First-principles data

Task: estimate the GGA-PBEsol result for trigonal RbCdInI6 (space group P312).
Answer: directionally averaged hole effective mass (harmonic mean) 1.087 m0, G_VRH 3.95 GPa, modulus of elasticity (Hill average) 10.55 GPa, single-crystal elastic constant C11 22.58 GPa and single-crystal elastic constant C12 11.32 GPa

Task: estimate the r2SCAN meta-GGA result for tetragonal KTlH2Br4 (space group I422).
Answer: directionally averaged hole effective mass (harmonic mean) 0.720 m0

Task: estimate the TM result for hexagonal BiCuO2 (space group P6_3/mmc).
Answer: directionally averaged hole effective mass (harmonic mean) 1.484 m0

Q: What does GGA-PBEsol give for In2Al5P3As4 (space group R3m)?
A: The directionally averaged hole effective mass (harmonic mean) is 0.286 m0.

Task: estimate the BEEF-vdW result for tetragonal Fr3LaF6 (space group I4/m) (remark: doubtful).
Answer: directionally averaged hole effective mass (harmonic mean) 1.599 m0

Task: estimate the r2SCAN meta-GGA result for Li2ScBO4 (space group I-4) (remark: doubtful).
Answer: directionally averaged hole effective mass (harmonic mean) 3.553 m0

Q: What does GGA-PBEsol give for monoclinic Na4SiCN4 (space group C2/m) (remark: doubtful)?
A: The directionally averaged hole effective mass (harmonic mean) is 2.300 m0.

Q: What does TASK give for cubic LiTiRhSi (space group F-43m)?
A: The directionally averaged hole effective mass (harmonic mean) is 0.874 m0.

Task: estimate the r2SCAN meta-GGA result for orthorhombic InAlBSb3 (space group Pmn2_1).
Answer: directionally averaged hole effective mass (harmonic mean) 0.082 m0, G_VRH 35.88 GPa, modulus of elasticity (Hill average) 89.41 GPa, VRH Poisson's ratio 0.246 and Vickers hardness (empirical model) 5.418 GPa

Q: What does N12 give for tetragonal Ag2ZnTiTe4 (space group I-4)?
A: The directionally averaged hole effective mass (harmonic mean) is 0.482 m0.

Q: What does r2SCAN+D3(BJ)-ATM give for orthorhombic Rb2Li2ZnCdSe4 (space group C222)?
A: The directionally averaged hole effective mass (harmonic mean) is 0.731 m0.

Task: estimate the optB86b-vdW result for monoclinic BaSrZnO2Br2 (space group Cm).
Answer: directionally averaged hole effective mass (harmonic mean) 2.201 m0

Task: estimate the r2SCAN+D3(BJ) result for monoclinic CsNaGe2H6 (space group Pm) (remark: doubtful).
Answer: directionally averaged hole effective mass (harmonic mean) 1.342 m0

Task: estimate the r2SCAN meta-GGA result for monoclinic LaAlPAs (space group Cm).
Answer: directionally averaged hole effective mass (harmonic mean) 0.643 m0

Task: estimate the DFT-LDA result for monoclinic InAl3P4 (space group Pm).
Answer: directionally averaged hole effective mass (harmonic mean) 0.371 m0

Task: estimate the vdW-DF-C09 result for Na2CaGeCl6 (space group R3) (remark: doubtful).
Answer: directionally averaged hole effective mass (harmonic mean) 4.149 m0